Crystal & System & Functional & Remark & Intrinsic coercive field for forward switching, from the steepest slope of the energy path [MV/cm] & Intrinsic coercive field for backward switching, from the steepest slope of the energy path [MV/cm] \\
\hline
HfO$_2$ (polar orthorhombic Pca2₁) doped with La on 6.25% of the cation sublattice and charge-balanced by vacancies on 1.56% of O sites & (111) film at -1% biaxial strain, one quasi-random Hf30La2O63 cell, uniform polarization reversal through the tetragonal structure & DFT-LDA & the same calculation in r2SCAN+rVV10 missed its lab check; the tetragonal structure is distorted; real films switch at far lower fields & 12.5 & 11.1 \\
polar orthorhombic (Pca21) Hf$_{0.5}$Zr$_{0.5}$O$_2$ with Sc on 6.25% of the cation sites and W on 3.12% of the cation sites & stress-free, one quasi-random Zr15Hf14Sc2WO64 cell, uniform polarization reversal with the polar and spacer layers swapping roles & GGA-PBEsol & the same calculation in r2SCAN+rVV10 missed its lab check; another path to the same state is lower; real films switch at far lower fields & 13.6 & 14.4 \\